Compound & Symmetry & Case & Theory & Average outward displacement of the defect's nearest neighbors [angstrom] & max. displacement of host atoms [angstrom] \\
\hline
MgZn2S3 & P3m1 & neutral Mg vacancy (site 1 of 2), 36-atom cell & DFT-PBEsol & -0.139 & 0.171 \\
galena (lead monosulfide) & - & point defect S$_\text{Pb}$[0], supercell size: 32 atoms & DFT-PBE & 0.030 & 0.302 \\
NNbTa & P31m, trigonal & point defect v$_\text{N}$[0] (site 1 of 2), supercell size: 27 atoms & DFT-PBE & 0.007 & 0.021 \\
MoIr & R-3m & neutral Ir vacancy, 32-atom cell & DFT-PBEsol & -0.009 & 0.033 \\
Mo2SSe3 & P-3m1 & neutral S vacancy, 36-atom cell & PBE+D3(BJ) & 0.018 & 0.117 \\
Ge4Si & Imm2 & neutral Si vacancy, 30-atom cell & DFT (r2SCAN) & -0.517 & 1.907 \\
S$_3$SeW$_2$ & P$\bar{3}$m1, trigonal & point defect v$_\text{Se}$[0], supercell size: 36 atoms & r2SCAN+D3(BJ) & -0.068 & 0.077 \\
MoS$_2$Se$_2$V & P$\bar{6}$m2, hexagonal & point defect Va$_\text{Se}$[0], supercell size: 24 atoms & PBE+D3(BJ) & 0.211 & 0.475 \\
N$_2$WZr & P3, trigonal & point defect v$_\text{Zr}$[0] (6-fold site), supercell size: 36 atoms & DFT-PBEsol & 0.000 & 0.097 \\
SSeTeZn$_3$ & P3m1, trigonal & point defect v$_\text{Te}$[0], supercell size: 24 atoms & DFT-PBE & -0.273 & 0.566 \\
cubic perovskite strontium titanium trioxide & - & point defect v$_\text{O}$[0], supercell size: 40 atoms & DFT (r2SCAN) & 0.081 & 0.106 \\
willemite-II trisilicon tetranitride & - & point defect v$_\text{N}$[0], supercell size: 28 atoms & DFT-PBE & -0.052 & 0.079 \\
HfPdNi2Ge2 & P4mm & neutral Ni-on-Ge antisite (next to 4 Hf, 4 Ni and 1 Pd), 24-atom cell & DFT-PBEsol & -0.069 & 0.165 \\
GeSi & Cm, monoclinic & point defect v$_\text{Si}$[0] (site 2 of 6), supercell size: 36 atoms & DFT-PBEsol & -0.291 & 0.332 \\
Ba2GeSi & Amm2 & neutral Ge-on-Si antisite, 28-atom cell & DFT-PBEsol & 0.035 & 0.036 \\
AlGaN$_2$ & Pmc2$_1$, orthorhombic & point defect v$_\text{N}$[0] (site 2 of 2), supercell size: 32 atoms & DFT-PBE & -0.056 & 0.123 \\